A Zn atom (bonded to 4 O and 1 H; to 4 O without the defect; 1.78 Å from the defect) at interstitial H (charge -1; as H on metal; nearest metals Ga at 1.7 Å, Zn at 1.8 Å, Ga at 2.5 Å, In at 2.9 Å and In at 3.2 Å) in a-InGaZnO4 (cooling rate 3 K/ps) was studied in LAK on r2SCAN geometries (remark: such values missed their lab check; a learned potential made the glass; usually not the lowest form at this charge), where its ⁶⁷Zn quadrupole coupling C_Q (eQV_zz/h) equals 23.5 MHz.
Within HSE06 on r2SCAN geometries, a Zn atom (bonded to 4 O at 1.97 to 2.06 Å) in amorphous indium gallium zinc oxide with an atomic ratio of In:Ga:Zn = 10:1:1 (defect-free, quenched sample 2) (remark: such values missed their lab check; a learned potential made the glass) is found to have a ⁶⁷Zn quadrupole coupling C_Q (eQV_zz/h) of -5.8 MHz.
Within LAK on r2SCAN geometries, a Zn atom (bonded to 4 O; 3.33 Å from the defect) at interstitial H (charge -1; as a hydroxyl; nearest metals Zn at 2.6 Å, In at 2.7 Å, In at 2.8 Å, Zn at 2.9 Å and Zn at 2.9 Å) in non-crystalline In-Zn oxide of metal composition In:Zn = 1:3 (remark: such values missed their lab check; a learned potential made the glass; it may ionize in a larger cell; metals trap two of the electrons, and in HSE06 such forms are almost never as stable as charge +1) is found to have a ⁶⁷Zn quadrupole coupling C_Q (eQV_zz/h) of 23.3 MHz.
A Zn atom (bonded to 3 O; to 4 O without the defect; 1.78 Å from the defect) at an O vacancy (charge 0; the missing O was bonded to 1 In, 2 Ga and 1 Zn; nearest metals Ga at 1.6 Å, Ga at 1.7 Å, Zn at 1.8 Å, In at 2.8 Å and Ga at 3.2 Å) in amorphous indium gallium zinc oxide with an atomic ratio of In:Ga:Zn = 1:3:6 was studied in LAK on r2SCAN geometries (remark: such values missed their lab check; a learned potential made the glass), where its ⁶⁷Zn quadrupole coupling C_Q (eQV_zz/h) equals 22.9 MHz.
Within r²SCAN, a Zn atom (bonded to 4 O; 3.50 Å from the defect) at interstitial H (charge -1; as H on metal; nearest metals In at 1.8 Å, Ga at 2.4 Å, Zn at 2.6 Å, Zn at 2.7 Å and Ga at 3.3 Å) in amorphous In-Ga-Zn oxide (In:Ga:Zn = 1:1:4) (remark: such values missed their lab check; a learned potential made the glass; usually not the lowest form at this charge) is found to have a ⁶⁷Zn quadrupole coupling C_Q (eQV_zz/h) of -17.6 MHz and an EFG asymmetry parameter η of 0.51.
A Zn atom (bonded to 4 O at 1.96 to 2.05 Å) in amorphous indium gallium zinc oxide with an atomic ratio of In:Ga:Zn = 5:1:6 (defect-free, quenched sample 3) was studied in HSE06 on r2SCAN geometries (remark: such values missed their lab check; a learned potential made the glass), where its ⁶⁷Zn quadrupole coupling C_Q (eQV_zz/h) equals 13.2 MHz.
Within LAK on r2SCAN geometries, a Zn atom (bonded to 4 O; 3.28 Å from the defect) at an O vacancy holding one H (charge -1; as H on metal; the missing O was bonded to 4 Zn; nearest metals Zn at 1.8 Å, Zn at 1.9 Å, Zn at 2.1 Å, Zn at 2.7 Å and Zn at 3.1 Å) in amorphous In-Zn oxide (In:Zn = 1:5) (remark: such values missed their lab check; a learned potential made the glass; it may ionize in a larger cell; metals trap two of the electrons, and in HSE06 such forms are almost never as stable as charge +1) is found to have a ⁶⁷Zn quadrupole coupling C_Q (eQV_zz/h) of -18.4 MHz.
A Zn atom (with a share of the trapped electrons; neighbours O at 1.95, 2.05 and 2.16 Å; nearest metal Ga at 2.39 Å; 3.61 Å from the defect) at an O vacancy holding one H (charge -1; as H on metal; the missing O was bonded to 1 Ga and 2 Zn; nearest metals Zn at 1.6 Å, Zn at 1.9 Å, Ga at 2.0 Å, Zn at 2.9 Å and Ga at 3.3 Å) in amorphous indium gallium zinc oxide with an atomic ratio of In:Ga:Zn = 1:1:2 was studied in LAK on r2SCAN geometries (remark: such values missed their lab check; a learned potential made the glass; it may ionize in a larger cell; metals trap two of the electrons, and in HSE06 such forms are almost never as stable as charge +1), where its ⁶⁷Zn quadrupole coupling C_Q (eQV_zz/h) equals 25.4 MHz and its EFG asymmetry parameter η equals 0.82.